DFT results

| crystal | system | method | remark | mean length of the stretching bonds [Å] |
|---|---|---|---|---|
| hydroxylated (101) face of α-cristobalite SiO2 with 4.9 OH nm⁻² present as single silanols | band of the Si-O stretch of O bonded to Mg and Si (the higher in wavenumber of 2 such; one mode per cell) at the reacting site before the step Mg-O-H* + Hf(NMe2)4 → Mg-O-Hf(NMe2)3* + HNMe2 (earlier: MgCp2 binds at O-H and loses Cp as CpH, then H2O replaces the grafted group's Cp with OH, releasing CpH), computational cell 1.6 nm² in area | rev-vdW-DF2 | other bonds also changed, which the equation doesn't show | 1.586 |